[PBE0-D3(BJ)] gaseous Mg(OSiMe3)2: central-atom-to-ligand Mg-O distance = 1.780 Å, intrinsic atomic orbital (IAO) charge of the central Mg atom = 1.73 e, Bader charge of the central Mg atom = 1.76 e
[ωB97X-D3(BJ)] gaseous Mg(OH)(OEt), name: ethoxo(hydroxo)magnesium: central atom–ligand distance d(Mg–O) = 1.769 Å, O-Mg-O bond angle = 179 deg